Simulation summary

According to DFT (r2SCAN), SrRhN4 (space group No. 69) has a net magnetization of 0.0 Bohr magnetons per atom.
At the r2SCAN+rVV10 level, HgBeO2 (space group P42/mmc) shows a net magnetization of 0.0 Bohr magnetons per atom.
According to r2SCAN0, CsPO3 (space group No. 62) has a net magnetization of 0.0 Bohr magnetons per atom.
At the hybrid DFT (HSE06) level, Cr2O3 (space group No. 155) shows a net magnetization of 0.0 Bohr magnetons per atom.
At the DFT (r2SCAN) level, AlW3N5 (space group No. 31) shows a net magnetization of 0.0 Bohr magnetons per atom.
According to DFT (r2SCAN), MgNb4Fe5Sb5 (space group No. 82) (remark: the magnetic order is undecided) has a net magnetization of 0.2 Bohr magnetons per atom.
According to DFT (r2SCAN), Co3Au (space group Pmmn) has a net magnetization of 1.4 Bohr magnetons per atom.
At the r2SCAN+rVV10 level, Cu3PdSbSe5 (space group P21/m) shows a net magnetization of 0.0 Bohr magnetons per atom.